Calculated properties

Crystal; Space group; Case; Functional; Remark; Result
a 6-atom Al cluster on bare rutile TiO2(110); -; lowest form found, unreacted with the surface; r²SCAN+rVV10; "this method missed its lab check; an atom lies within the surface; a much lower form counts as reacted only by a slightly stretched bond; includes the cost of raising sunken adatoms to the surface; the intact adatom is only metastable; rests on an intact structure that is metastable against reacting with the surface; depends on the slab's thickness"; island binding energy per atom with respect to well-separated adatoms (> 0 if bound) -1.16 eV
α-quartz SiO2(0001) with 9.7 geminal silanols per nm² after 6.3 OH per nm² were exchanged for F; -; one impact of a neutral 50 eV Ar atom, normal incidence, impact parameter 0.42 Å to a topmost F and 1.70 Å to H at 0.1 Å below the top, T = 0 K, at maximum force on the projectile; r²SCAN+rVV10 on r²SCAN geometries; "not checked against measurements; one trajectory, not a mean"; potential energy U, with U = 0 for the slab at rest and the projectile infinitely far away 17.57 eV
antipolar Pbca ZrO2:Al (Al on 12.5% of cation sites, compensating O vacancies on 3.12% of O sites), adjacent cation planes normal to c of the polar phase filled with dopant in turn; -; variable-cell relaxation to zero stress, Zr28Al4O62 supercell; HSE06 on r²SCAN+rVV10 geometries; "not checked against measurements; the polar phase is strongly distorted"; "shift of the highest occupied level from its position in the polar Pca2_1 phase, using anion alignment 0.01 eV; conduction band minimum relative to that of the polar Pca21 phase (aligned at the anions) -0.06 eV"
Cl on O's site in amorphous In-Zn oxide (In:Zn = 1:2); -; at an O site originally bonded to Zn at 1.88 Å, In at 2.03 Å, In at 2.05 Å; DD-PBE0; "a learned potential made the glass; not checked against measurements; one site in one model; includes a lasting rearrangement of the glass"; Fermi level, counted upwards from the conduction band minimum, at which the ion takes two electrons and parts into a neutral O vacancy and a distant ion (charge +1) 0.06 eV
interstitial H in a stack of amorphous ZrO2 between TiN(001) electrodes with 5.2 more O per nm²; -; 2.7 Å inside the electrode from interface 1, 8.6×10¹³ per cm²; DFT-r2SCAN; "one site in one model; only its sign was checked against measurements"; electron injection barrier shift (positive = EWF increase) -0.04 eV
diamond-cubic Ge; Fd-3m; Bi on Ge's site next to S on Ge's site, in its lowest form at each charge; DFT-r2SCAN; one charge would lose its carrier to a band; "transition level (+/−) above E_v 0.46 eV; pressure coefficient of the (+1/-1) charge transition level with respect to the valence band edge 3 meV/GPa; d[E_C − ε(+1/-1)]/dP 44 meV/GPa"
hydroxylated m-HfO2(-111) with 2.3 terminal and 2.3 bridging OH groups per nm²; -; band of the Hf-F stretch of F bonded to Hf and Mo (3 modes per cell) at the reacting site after the step O-H* + MoF6 → O-MoF5* + HF, A_cell = 1.3 nm²; r²SCAN+rVV10; "not checked against measurements; other bonds also changed, which the equation doesn't show; the product may have lower forms; less sure, as it couples to atoms that were held"; I_IR per cell (E ⊥ surface) 8.9 km/mol
dissociation of adsorbed O2 into 2 O adatoms on Ir(211) at an acetylacetonate coverage of 1.6 nm⁻²; -; 1.82 nm² cell, acac: acetylacetonate; rev-vdW-DF2; "this method missed its lab check on clean surfaces' barriers; the layer has a lower arrangement that the search missed; the search may have missed a lower arrangement of the layer; no saddle was found on the path; the clean surface's cell may differ in width"; shift in the gas-referenced energy maximum of the proposed path relative to the clean surface 0.07 eV
3/4-ML Cl-covered GaN(0001) (ML = one Cl per top Ga); -; etch step *GaCl2 + HCl(g) → *GaCl2-Cl + H (on 1 N), where Cl is shared with Ga and Ga (HCl splitting its H-Cl bond), A = 1.05 nm² per surface cell; r²SCAN+rVV10; "not checked against measurements; the polar slab has an unscreened field"; "adsorption energy before reaction (negative if bound) -0.20 eV; product energy with respect to the separated reactants 0.78 eV"
reaction Hf(CpH)(NH2)* → Hf(CpH)* + NH2* on Hf/N-terminated HfN(100); -; -; harmonic transition-state theory on optB88-vdW//rev-vdW-DF2; the same calculation in rev-vdW-DF2 missed its lab check on barriers; "log10 of the forward rate constant in s⁻¹ at 200 °C -0.1; log10 of the forward rate constant in s⁻¹ at 300 °C 2.2; log10 of the forward rate constant in s⁻¹ at 400 °C 3.8; log10 k_b (s⁻¹ per site, unit coverages) at 300 °C 11.4"
bare hexagonal La2O3(0001); -; C atom (bonded to H and 2 C, and to La of the surface) of intact adsorbed acetylacetone (enol), coverage 0.83 per nm²; r²SCAN ΔSCF on r²SCAN+rVV10 geometries; "not checked against measurements; at best metastable, as a reacted form is lower"; initial-state part of the C 1s shift (relative to C bonded to H and 2 C in gaseous Hacac) -0.49 eV
SiCl3F adsorbed on Si-terminated HfSi(210) (axes b < c < a); -; -; RPBE//rev-vdW-DF2; the same calculation in rev-vdW-DF2 missed its lab check; "ΔE_ads (negative for stable adsorption) 0.18 eV; formation energy ΔE_f with respect to gaseous HF, SiH4, HCl and H2 -3.04 eV"
In dangling bond (back-bonded to two As and one O) near the Al2O3/In-terminated InAs(001) interface; -; 0.7 Å into the InAs from interface 2, the lower cation-terminated (001) face of InAs against Al2O3, total charge +1, reaction: In-H → bare In + H in a nearby bond; HISS + transition-state theory with a kT/h prefactor; "one path at one site in one model; the atom ends bonded to another, not bare; may include a change elsewhere in the stack; not checked against measurements"; "zero-point-corrected log10 of the reverse reaction rate in s⁻¹ at 125 °C -0.4; zero-point-corrected log10 of the reverse reaction rate in s⁻¹ at 400 °C 5.2"
Cu at the Σ3 (112)[1-10] symmetric tilt grain boundary in fcc Rh; -; substituting for Rh, 1.41 solute atoms per nm²; PBEsol + Landauer transport; "the same calculation in r2SCAN missed its lab check on pure metals' clean boundaries; may not be converged"; "solute contribution to the specific grain boundary resistance 0.028 fΩ m²; area-specific resistance 0.413 fΩ m²; mean probability of electron backscattering at the interface 48.7 %; G/A (Landauer) 1.178 ×10¹⁵ S/m²"
a parallel bilayer of H-WTe2 sliding from AbA BcB to AbA CaC stacking; -; sites lettered from the bottom, anions in capitals; DFT (LDA); not checked against measurements; "FK-model line energy of a shear stacking boundary 1.081 eV/nm; tensile domain-wall energy per unit length in the FK model 1.661 eV/nm; Frenkel–Kontorova width of a tensile-type domain wall 5.20 nm"
Al3Hf; I4/mmm; freestanding 1.41 nm thick membrane with (112) surface orientation, made, D0₂₂ (tI8) structure, thickness 6 atomic layers; RPBE on rescaled r²SCAN geometries; not checked against measurements; "E − E_bulk per atom at 0 K 0.216 eV/atom; (E − E_bulk)/A at 0 K (A the nominal surface area) 1.40 J m⁻²"
SiH2Cl2 adsorbed on bare amorphous Al2O3; -; coverage 0.90 per nm², intact; rev-vdW-DF2//r²SCAN+rVV10; "not checked against measurements; one small patch, and a learned potential made the glass; at best metastable, as a reacted form is lower in r2SCAN+rVV10"; binding energy to the surface (negative if bound) -0.58 eV
an O vacancy with added N near the interface of amorphous Al2O3 on amorphous InGaZnO4; -; 6.6 Å into the amorphous InGaZnO4 from interface 2; DFT-HSE06; "one site in one model; includes a wider rearrangement of the stack; its depth differs with its charge; not checked against measurements"; binding energy of N relative to a free N atom (positive if bound), charge state +1 before and after binding 2.65 eV
XeF2 on hydroxylated bixbyite In2O3(111) with 3.4 bridging OH per nm²; -; coverage 0.56 per nm², reacted: split into Xe (unbound) and 2 × F (on In), 2 Xe-F bonds opened; RPBE-D3//r²SCAN+rVV10; "not checked against measurements; other products may be lower"; reactive adsorption energy E_ads vs. gas-phase adsorbate (more negative = stronger binding) -1.27 eV
ordered Hf0.5Zr0.5O2; Pc; hydrogen interstitial defect complexed with a tantalum substitutional on hafnium, polar orthorhombic phase, Hf and Zr in alternate (001) planes, charge +1, spin 1/2, about C1 symmetry, nucleus: Ta with 7 O at 2.01 to 2.31 Å, part of the defect and with the most spin; PBEsol on HSE06 geometries; "transition-metal guests' couplings missed their lab check; this charge is never the stable one; much of the isotropic part may be the PAW potential's error; the PAW potential made test molecules' isotropic parts too large; the orbital term is left out, and may be large; the isotropic part lacks core polarization"; isotropic hyperfine coupling constant of ¹⁸¹Ta -230 MHz
Ir substituting for one Ni atom at a depth of 3.8 Å in Si-terminated NiSi2(111); -; -; r²SCAN+rVV10 on rescaled rev-vdW-DF2 geometries; the same calculation in rev-vdW-DF2 missed its lab check on pure metals; substitution energy ΔE_sub (Ir source: solid Ir, Ni sink: bulk ferromagnetic Ni) -0.70 eV
first-order saddle point along the gas-phase silylation pathway from CuI + Si2Cl6 to Cu(SiCl3) + SiCl3I; -; on the S = 0 spin surface; ωB97X-D3(BJ); -; "r(Cu–I) for the bond being broken 2.39 Å; order of the breaking copper-iodine bond from Mayer analysis 0.91; length of the breaking Si–Si bond 3.35 Å; Mayer bond-order index for the dissociating Si-Si bond 0.11; interatomic distance R(Cu-Si) of the incipient bond 2.24 Å; Mayer bond order of the forming Cu-Si bond 0.78"
pristine (10-10) facet of β-phase Si3N4; -; "C atom (in C2H3O2; bonded to 3 H and C) of reacted acetic acid (split into C2H3O2 (on Si) and H (on N)), θ = 0.76 nm⁻²"; HSE06 ΔSCF on r²SCAN+rVV10 geometries; "its lab check passed, but had no case like this; other products may be lower; less sure, as electrons probably drifted into a level that the hole pulls down"; C 1s core-level binding energy (CLBE, from the surface's pre-adsorption vacuum level, aligned to one measured peak) 292.73 eV
the aqueous cleavage of the Si-N bond of Si(NH2)3-NHSiH3 (a cluster model of silicon nitride) by HF with H3PO4; -; 3 further explicit waters, etchant at 1 mol/L, its parts already together, an alternative to the lowest path found, associative path; ωB97M-V/SMD//B3LYP-D4; "this method missed its lab check; the vibrations don't confirm a saddle; ωB97M-V's Si-N barriers are far below those from measured etch rates"; Gibbs energy of activation at 25 °C taken as the largest increase from the reactants or any preceding minimum 50.7 kJ mol⁻¹
the aqueous equilibrium [Mo(H2O)6]³⁺ + C2H4O7P2⁴⁻ ⇌ [Mo(C2H5O7P2)(OH)(H2O)3]⁻ + 2 H2O; -; ligand, in any protonation state: 1-hydroxyethane-1,1-diphosphonate; r²SCAN-D4/SMD//B3LYP-D4 with no outer waters; "the same calculation in ωB97M-V/SMD missed its lab check; the method's mean absolute error on like measurements is 10.1 log units"; log10 K_assoc at T = 25 °C 50.9
HI(ads) → H(ads) + I(ads) over Mo(110) at 3.6 nm⁻² PF3 precoverage; -; lateral cell area: 1.12 nm²; harmonic transition-state theory on r²SCAN+rVV10//rev-vdW-DF2; "the same calculation in rev-vdW-DF2 missed its lab check on clean surfaces' barriers; any barrier to entering the layer is left out; the saddle is mainly another motion than the bond's breaking"; log10 of the reactive sticking probability at 300 °C, assuming no blocking by the layer 0.0
a-InGaO (In:Ga = 1:5); -; "Ga atom (bonded to 4 O; 3.13 Å from the defect) at an O vacancy (charge 0; the missing O was bonded to 3 Ga; nearest metals Ga at 1.4 Å, Ga at 1.7 Å, Ga at 2.1 Å, Ga at 3.1 Å and Ga at 3.6 Å)"; LAK on r²SCAN geometries; "such values missed their lab check; a learned potential made the glass"; gallium-71 quadrupolar coupling C_Q -15.7 MHz
ZrSiO4; I41/amd; N on O's site; DD-RSH-CAM; this method missed its lab check on levels; "ZPL (e⁻ capture at q = 0) 4.37 eV; relaxation energy E_rel (electron capture, initial charge 0) 1.33 eV; average phonon energy for electron capture in charge state 0 72 meV; S (Huang–Rhys, lower bound) for e⁻ capture at q = 0 18.5; classical electron capture barrier for charge state 0 1.73 eV; photoluminescence peak energy for radiative recombination of a conduction-band electron with the defect in charge state 0 3.03 eV"
La2Hf2O7 (amorphous); -; reaction Hf-O + HF → Hf-F + H-O of one molecule with one Hf-O bond, for one 2.03 Å Hf–O bond chosen for a low-energy transition state, attacked Hf bonded to 6 O, leaving O bonded to 1 Hf and 3 La at 87°, 95° and 96° to that bond; PBE0-D3(BJ) on r²SCAN+rVV10 geometries; "the same calculation in r2SCAN+rVV10 missed its lab check on reaction energies; a learned potential made the glass; other bonds change too; the search is unsure in glasses with a metal; the molecule falls apart with no barrier; the attacked bond doesn't fully break; the energy may include a settling of the glass"; energy of reaction from the separated gas molecule and glass, negative when energetically favored -1.36 eV
wurtzite AlN; P63mc; Sc on Al's site next to Zr on Al's site, charge 0, spin 1/2, about C1 symmetry, nucleus: N with 3 Al at 1.86 to 1.89 Å and 1 Zr at 2.12 Å, 2.12 Å from the atom with the most spin; r²SCAN on HSE06 geometries; in a test radical the isotropic part was over 25% off the all-electron value; "isotropic part of the nitrogen-14 hyperfine tensor 12.0 MHz; nitrogen-14 anisotropic hyperfine parameter (A∥ − a)/2 1.85 MHz"
the aqueous cleavage of the Si-O bond of Si(OSiH3)2(OH)-OH (a cluster model of SiO2) by HF2⁻ with NH4⁺; -; 3 further explicit waters, etchant at 1 mol/L, its parts already together, associative path; LC-ωPBE-D3(BJ)/SMD//B3LYP-D4; this method missed its lab check; "relative Gibbs energy of the pre-reactive complex (25 °C, separated reactants as zero) 11.0 kJ mol⁻¹; relative Gibbs energy of TS1 (Si-F formation, 25 °C, separated reactants taken as zero) 53.2 kJ mol⁻¹; G(first intermediate, adduct) − G(separated reactants) at 25 °C 39.1 kJ mol⁻¹; Gibbs free energy change from the isolated reactants to the second transition state (hydrogen transfer) at 25 °C 58.6 kJ mol⁻¹; Gibbs free energy of the second intermediate (adduct) relative to the separated reactants at 25 °C 30.4 kJ mol⁻¹; Gibbs free energy change for forming the third intermediate (adduct) from the isolated reactants at 25 °C 36.2 kJ mol⁻¹"
fourth intermediate in the aqueous cleavage of the Si-N bond of Si(NH2)2-NH in the ring Si(NH2)2NH(SiH2NH)3 (a cluster model of silicon nitride) by water (helped by H3PO4); -; "3 further explicit waters, etchant at 1 mol/L, associative path; at this point: adduct"; B3LYP-D4/C-PCM; -; Si-N bond distance (bond to the leaving group) 1.830 Å